The reaction [C2H3O2]* + Hf(MeCp)2Me(OMe) → Me* + [C2H3O2]Hf(MeCp)2(OMe) (Hf(MeCp)2Me(OMe) = methoxo(methyl)bis(methylcyclopentadienyl)hafnium) at a full inhibitor layer of acetic acid (bound by AcOH + OH* → C2H3O2* + H2O; 3.4 per nm²) on OH-terminated amorphous SiO₂ (4.1 OH nm⁻²) (1.45 nm² cell) was studied in r²SCAN+rVV10 (remark: an unconfirmed saddle; one patch of a glass that a learned potential made; the slab has a lower form), where its reacting Hf-O distance at the transition state equals 3.77 Å, its reacting C-Si distance at the transition state equals 2.41 Å, its reacting Hf-C distance at the transition state equals 2.41 Å and its reacting O-Si distance at the transition state equals 1.69 Å.